Sr3BSbO3 (space group P63/mmc, No. 194), Bi on the Sb site, 1/6 substitution / hybrid DFT (HSE06) (remark: doubtful: it includes the strain energy of another functional's geometry) / substitutional energy 0.36 eV
Cs4KLiFe2F12 (space group R-3m, No. 166), Mn on the Fe site, 1/4 substitution / hybrid DFT (HSE06) (remark: doubtful: it includes the strain energy of another functional's geometry) / substitutional energy -0.11 eV
Ga8P3As3Sb2 (space group Amm2), Sn substituting for Ga (next to 4 As), 1 in 16 / DFT (r2SCAN) / substitutional energy 1.51 eV
stannite Cu2ZnSnS4, Bi on the S site, 1/16 substitution / WC (remark: doubtful: it includes the strain energy of another functional's geometry) / substitutional energy 2.40 eV
SnGe4Si (space group P3m1, No. 156), As on the Ge site (next to 1 Si and 3 Sn), 1/16 substitution / DFT (r2SCAN) (remark: doubtful) / substitutional energy 0.04 eV
Ti6Pt7Al16 (space group Fm-3m, No. 225), Nb on the Ti site, 1/6 substitution / DFT (r2SCAN) / substitutional energy 0.36 eV
Ta2Co (space group I4/mcm, No. 140), Mo on the Co site, 1/8 substitution / r²SCAN+rVV10 / substitutional energy 2.07 eV
Mo5RuPtAl (space group Pmm2, No. 25), Pd on the Pt site, 1/4 substitution / MACE-MPA-0 (machine-learned potential) / substitutional energy 0.59 eV
Ti3Ir2In3 (space group P-62m), Nb substituting for Ti, 1 in 9 / DFT (PBEsol) / substitutional energy 0.81 eV
Bi2Si3O9 (space group P63/m, No. 176), Se on the Bi site, 1/4 substitution / MACE-MPA-0 (machine-learned potential) / substitutional energy 3.24 eV
Ta2Zn3Al3 (space group Pmmm, No. 47), Ga on the Zn site (next to 4 Al, 4 Ta and 4 Zn), 1/12 substitution / MACE-MPA-0 (machine-learned potential) / substitutional energy 0.07 eV
Hf5Ge3 (space group P63/mcm, No. 193), Nb on the Hf site (8-fold site), 1/20 substitution / PET-OMat-S (machine-learned potential) / substitutional energy 0.04 eV
Sc10Ga3As3 (space group P-62m), Ge substituting for Ga, 1 in 6 / hybrid DFT (HSE06) / substitutional energy -0.81 eV
InGa3Al2As6 (space group C2), Zn substituting for Ga (site 1 of 2), 1 in 12 / DFT (r2SCAN) (remark: doubtful) / substitutional energy 0.77 eV
AgNiTe2 (space group R-3m), Co substituting for Ag, 1 in 7 / DFT (LDA) (remark: doubtful: it includes the strain energy of another functional's geometry) / substitutional energy 0.80 eV
MnNi2Al4 (space group R-3m, No. 166), Zn on the Ni site, 1/8 substitution / DFT (r2SCAN) (remark: doubtful: it includes the strain energy of another functional's geometry) / substitutional energy 1.66 eV
CaZn2TeO6 (space group R3, No. 146), F on the O site (site 1 of 2), 1/24 substitution / r²SCAN+rVV10 (remark: doubtful: it includes the strain energy of another functional's geometry) / substitutional energy -0.31 eV
MnAl12 (space group Im-3, No. 204), Ga on the Al site, 1/24 substitution / DFT (LDA) (remark: doubtful: it includes the strain energy of another functional's geometry) / substitutional energy 0.05 eV
LiMoS2 (space group P-1, No. 2), Cl on the S site (site 3 of 4), 1/24 substitution / BEEF-vdW (remark: doubtful: it includes the strain energy of another functional's geometry) / substitutional energy 0.95 eV
NbPt2 (space group Immm), Pb substituting for Pt, 1 in 18 / DFT (r2SCAN) / substitutional energy 2.15 eV
CaAu2In (space group P63/mmc, No. 194), Zn on the In site, 1/8 substitution / DFT (r2SCAN) / substitutional energy 0.27 eV
Hg2GeTe4 (space group I-4, No. 82), Au on the Hg site (site 2 of 2), 1/10 substitution / DFT (PBEsol) / substitutional energy 0.50 eV
TiCu6GeSe8 (space group I-4m2, No. 119), Te on the Se site (next to 3 Cu and 1 Ti), 1/16 substitution / DFT (r2SCAN) / substitutional energy 0.65 eV
Hf3Te2 (space group I4/mmm, No. 139), Mo on the Hf site (13-fold site), 1/15 substitution / HSE06+D3(BJ) / substitutional energy 1.59 eV
In6GaAs7 (space group Cm, No. 8), Pb on the In site (site 6 of 6), 1/18 substitution / hybrid DFT (HSE06) (remark: doubtful) / substitutional energy 1.51 eV
Ag2HgGeSTe3 (space group Cm), P substituting for S, 1 in 4 / optPBE-vdW (remark: doubtful: it includes the strain energy of another functional's geometry) / substitutional energy 1.18 eV
Ta4WSe10, Sb substituting for Ta (site 4 of 4) in a sheet, 1 in 8 / hybrid DFT (HSE06) (remark: doubtful: it includes the strain energy of another functional's geometry) / substitutional energy 3.73 eV
MgLaRhSi2 (space group I-4m2, No. 119), Ge on the Si site, 1/10 substitution / MACE-MPA-0 (machine-learned potential) / substitutional energy 0.05 eV
β-Al2TiO5 (space group Cmcm, No. 63), Ir on the Al site, 1/12 substitution / MACE-MPA-0 (machine-learned potential) / substitutional energy 7.25 eV
Nb4IrPd3Si4 (space group Pm, No. 6), Ta on the Nb site (site 3 of 4), 1/8 substitution / vdW-DF2 (remark: doubtful: it includes the strain energy of another functional's geometry) / substitutional energy 0.29 eV
Ge4Sb4S5Te5 (space group P1, No. 1), Se on the S site (site 4 of 5), 1/10 substitution / rVV10 / substitutional energy 0.14 eV
Ca2Au3InGa4 (space group P-4m2), Zn substituting for In, 1 in 4 / hybrid DFT (HSE06) / substitutional energy 0.06 eV